Simulation summary

| Formula | Symmetry | Case | Functional | Nearest-neighbour S–B distance, charge state -2 [Å] | Sulfur displacement from the lattice site in the -2 charge state [Å] |
|---|---|---|---|---|---|
| boron carbide (B4C) | Cm, No. 8 | S at the C position, Wyckoff 2a site, 6-fold coordinated by B, mean neighbour distance 1.74 Å | HSE06 | 1.78 | 0.86 |